DFT results

## clean Cu(111), band of the scissor of CH2 bonded to C and S (one mode per cell) at the reacting site after the step EtSH → SEt* + H* (EtSH dissociates at a bond to H), 0.9 nm² per periodic cell
r²SCAN+rVV10 results
remark: not checked against measurements; the product may have lower forms
infrared band strength per cell for out-of-plane polarisation: 0.2 km/mol

## Al substituting for Si at the coincidence interface of Si-terminated NiSi2(111) with Si-terminated 3C-SiC(111), substituting for Si 2.5 Å from the interface plane, one solute atom per 1.13 nm², matched at 9:13 surface cells, rotated by 13.9°, SiC strained by 2.9% and 2.9%
DFT-r2SCAN results
remark: not checked against measurements; an idealized interface, with no sites tried inside the SiC
segregation energy E<sub>seg</sub> (zero: solute substituting in bulk NiSi<sub>2</sub>, negative: bound): 0.30 eV

## a 4-atom Fe cluster on bare GaAs(110)
r²SCAN+rVV10 results
remark: this method missed its lab check; reactions weren't searched for, so a lower one may exist
energy of the surface-bond-breaking configuration relative to the lowest-energy intact configuration: -0.46 eV

## chlorinated monoclinic HfO<sub>2</sub>(-111) bearing 2.3 terminal Cl/nm² and 6.9 μ-Cl/nm², one impact of a neutral 15 eV Ar atom, polar angle 0°, aim offset 0.1 Å from the middle of the largest open gap between the top atoms, incoming line 0.14 Å from O (0.6 Å below top) and 1.89 Å from Hf (0.1 Å below top), 0 K substrate, at the moment the projectile feels the largest force
r²SCAN+rVV10 on r²SCAN geometries results
remark: not checked against measurements; one trajectory, not a mean
P.E. w.r.t. the resting slab and a non-interacting projectile: 8.44 eV